one Nb atom on a free-standing trigonal-prismatic (1H) WSe2 monolayer with two adjacent Se top-bottom pairs missing, at the energy maximum along the penetration reaction coordinate; r²SCAN+rVV10; vertical distance from the sheet midplane 0.87 angstrom; net atomic charge of Nb from Bader analysis 0.82 e; site-projected moment of Nb (Hirshfeld scheme) 0.27 Bohr magnetons; total spin moment M_tot 1 Bohr magnetons; nearest-neighbour Nb–W distance 2.51 angstrom; nearest-neighbour Nb–Se distance 2.74 angstrom
single Cl atom interacting with a perfect free-standing graphene monolayer, atom at the site where it lands; r²SCAN+rVV10; distance d from the membrane midplane 2.89 angstrom; net atomic charge of Cl from Bader analysis -0.50 e; atomic magnetic moment of Cl, integrated over the PAW sphere 0.33 Bohr magnetons; minimum guest-to-sheet chlorine–carbon distance r_min 2.88 angstrom; largest shift in position of a sheet atom 0.02 angstrom
one Sn atom on a free-standing octahedral (1T) HfSe2 monolayer missing one Se atom from the upper face and a nearest Se atom from the lower face, most stable binding configuration; r²SCAN+rVV10; vertical distance from the sheet midplane 1.89 angstrom; net atomic charge of Sn from Bader analysis -0.73 e; nearest-neighbour Sn–Hf distance 2.81 angstrom
one Pb atom on free-standing monolayer 1T-HfS2 with two S vacancies, one in each face and as close as they can be, where it lands; r²SCAN+rVV10 (remark: this method missed its lab check); vertical distance from the sheet midplane 2.62 angstrom
Ne/V_C-graphene (one Ne atom, single vacancy, free-standing sheet), in the van der Waals well; r²SCAN+rVV10; distance d from the membrane midplane 2.94 angstrom; lateral distance from the defect center 0.46 angstrom; net atomic charge of Ne from Bader analysis -0.01 e; minimum guest-to-sheet neon–carbon distance r_min 3.17 angstrom; largest shift in position of a sheet atom 0.01 angstrom; net spin magnetic moment μs 2 Bohr magnetons
one H atom on free-standing pristine monolayer 1H-WS2, at the transition state for passing through; r²SCAN+rVV10 (remark: bonds of the sheet break open); distance d from the membrane midplane 0.85 angstrom; net atomic charge of H from Bader analysis -0.22 e; atomic magnetic moment of H, integrated over the PAW sphere 0.02 Bohr magnetons; minimum guest-to-sheet hydrogen–sulfur distance r_min 1.74 angstrom; minimum guest-to-sheet hydrogen–tungsten distance r_min 1.80 angstrom; largest shift in position of a sheet atom 0.44 angstrom
one Sc atom on suspended single-layer 1H-MoSe2 with two vertically aligned Se vacancies, one per face, at the relaxed adatom position; r²SCAN+rVV10 (remark: this method missed its lab check); vertical distance from the sheet midplane 2.08 angstrom
one Y atom on a free-standing octahedral (1T) PtS2 monolayer missing one S atom from the upper face and a nearest S atom from the lower face, most stable binding configuration; r²SCAN+rVV10 (remark: a lower state that displaces an atom of the sheet isn't counted); vertical distance from the sheet midplane 1.68 angstrom; net atomic charge of Y from Bader analysis 1.93 e; site-projected moment of Y (Hirshfeld scheme) 0.00 Bohr magnetons; total spin moment M_tot 1 Bohr magnetons; nearest-neighbour Y–Pt distance 2.53 angstrom; nearest-neighbour Y–S distance 2.64 angstrom
Mg (single atom) / free-standing pristine 1L GaS, at the energy maximum along the penetration reaction coordinate; r²SCAN+rVV10 (remark: the highest hop lies on one face, not in the crossing); vertical distance from the sheet midplane 3.05 angstrom
one Hf atom on free-standing monolayer 1H-MoSe2 with a vacancy of one Mo and all its six Se neighbours, at the transition state for passing through; r²SCAN+rVV10; vertical distance from the sheet midplane 0.72 angstrom; net atomic charge of Hf from Bader analysis 1.71 e; site-projected moment of Hf (Hirshfeld scheme) 0.01 Bohr magnetons; total spin moment M_tot 2 Bohr magnetons; nearest-neighbour Hf–Se distance 2.63 angstrom; nearest-neighbour Hf–Mo distance 3.19 angstrom
one silicon atom on free-standing monolayer hexagonal BN with a four-atom pore made by removing one B and its three neighbours, activated complex for permeation; r²SCAN+rVV10 (remark: bonds of the sheet break open); distance d from the membrane midplane 0.41 angstrom; net atomic charge of Si from Bader analysis 0.56 e; atomic magnetic moment of Si, integrated over the PAW sphere 0.00 Bohr magnetons; minimum guest-to-sheet silicon–boron distance r_min 1.99 angstrom; largest shift in position of a sheet atom 1.05 angstrom; strain energy of the sheet 5.16 eV
one Ga atom on suspended single-layer 1H-MoTe2 with two vertically aligned Te vacancies, one per face, most stable binding configuration; r²SCAN+rVV10 (remark: at its deepest site the atom has taken the place of one Mo, which it pushed off); vertical distance from the sheet midplane 0.00 angstrom; net atomic charge of Ga from Bader analysis 0.10 e; site-projected moment of Ga (Hirshfeld scheme) 0.12 Bohr magnetons; total spin moment M_tot 1 Bohr magnetons; nearest-neighbour Ga–Mo distance 2.60 angstrom